crystal, symmetry, method, result
BaAg2TiF8, P2/m, r2SCAN meta-GGA, B/G 3.09; vl 3.46 km s⁻¹; transverse speed of sound 1.64 km s⁻¹; average acoustic velocity 1.85 km s⁻¹; Debye temperature 220 K; minimum phonon thermal conductivity 0.60 W/(m·K)
Zn3CaFr2F12, No. 166, r2SCAN meta-GGA, Fermi-level DOS including spin-orbit effects 0.28 per eV per atom
YRhAg, P63/mmc, r2SCAN meta-GGA, imaginary part of the interband dielectric function at 3 eV 13; imaginary part of the interband dielectric function at 5 eV 3.7
Mn3Pt12Sn, P4/mmm, r2SCAN meta-GGA, (ρλ)_max (worst transport axis) 18.7 ×10⁻¹⁶ Ω m²; degree of transport spin polarisation 6 %
YRh2Ge2, P4/nmm, r2SCAN meta-GGA, (ρλ)_max (worst transport axis) 21.9 ×10⁻¹⁶ Ω m²
CaGeF, No. 166, r2SCAN meta-GGA, minimum calcium–fluorine bond distance d_min 2.33 Å; NN Ge–Ge separation 2.50 Å
Al2MgS4, No. 82, r2SCAN meta-GGA, G 24.0 GPa; Young's modulus (Y) 61.1 GPa; Poisson coefficient 0.27; ρ_calc 2.21 g/cc; bulk modulus 44.4 GPa; universal anisotropy index (5G_V/GR + KV/KR − 6) 1.4
LaMg2Ag2Sn2, R-3m, r2SCAN meta-GGA, imaginary part of the interband dielectric function at 0.5 eV 6.1; imaginary part of the interband dielectric function at 0.75 eV 8.0; imaginary part of the interband dielectric function at 1 eV 12; imaginary part of the interband dielectric function at 1.25 eV 18; imaginary part of the interband dielectric function at 1.5 eV 20; imaginary part of the interband dielectric function at 2 eV 19